DFT results

- Hf6NiSn2 (P-62m): the Boltzmann equation for a metal (r2SCAN, scaled by Ziman's formula, with PBEsol's spin-orbit correction) phonon-limited resistivity at 77 K by Ziman's formula in r2SCAN, with any correction for spin-orbit coupling 9.05 μΩ cm
- BaCdPF (P4/nmm): PBEsol, with HSE06's band energies weighted electron mobility, the mobility times the density-of-states mass to the power 3/2 22 cm²/(V s), electron mobility along c, where the crystal is tetragonal, trigonal or hexagonal 26 cm²/(V s)
- Ta2MoS6 (Cm): GGA-PBEsol resistivity at 300 K of a square wire 8 nm wide, with spin-orbit coupling 84.3 μΩ cm
- Ba4SrO5 (I4/m): r²SCAN formation energy -2.79 eV per atom
- Ga4Se3 (Pnnm): r2SCAN+rVV10 free path beyond which half of the heat is carried at 300 K by the Boltzmann equation in r2SCAN 22.9 nm, mean lattice thermal conductivity with one isotope of each element at 300 K by the Boltzmann equation in r2SCAN 1.33 W/(m K), share of the heat-carrying phonons' scattering that is by four-phonon collisions at 300 K by the Boltzmann equation in r2SCAN 15.0 %
- strontium indium oxide (SrIn2O4) (Pnma), (101)-oriented surface: r²SCAN surface energy 1.37 J/m²
- V3MoO6 (R3): r2SCAN+U+rVV10 magnetic moment 0.00 μB per atom
- CuHg2GaS4 (I-4): Boltzmann equation in r2SCAN share of the lattice thermal conductivity that is tunnelling between modes at 300 K by the Boltzmann equation in r2SCAN 11.52 %, ratio of the lattice thermal conductivity in r2SCAN at 300 K in the best direction to that in the worst 1.03, lattice thermal conductivity in r2SCAN at 300 K in the worst direction 0.87 W/(m K), mean width of the phonons, as a share of their frequency, in r2SCAN at 300 K 3.7 %, mean lattice thermal conductivity at 300 K by the Boltzmann equation in r2SCAN 0.89 W/(m K)
- CaRh2Ge2 (I4/mmm): r²SCAN magnetic moment 0.00 μB per atom
- TiAuAl (P63/mmc): r²SCAN density 9.19 g/cm³, energy above competing phases -33 meV/atom, cohesive energy 4.46 eV/atom, states at Fermi level 0.57 per eV per atom
- Gd3GaO6 (Cmc21): r²SCAN lowest optical vibration 71 cm⁻¹
- Na2Sr2Ag15(01-12) surface (R-3m): GGA-PBEsol work function 3.49 eV
- MgCrVO4 (Imma): r²SCAN magnetic moment 0.14 μB per atom
- Hf2ZrPb(130) surface (Cmcm): r²SCAN work function 3.72 eV
- Cu2MgSiSe2S2 (C2): r²SCAN volume 20.1 Å³ per atom
- LiCuAl2S4 (I-4): r²SCAN formation energy -1.22 eV per atom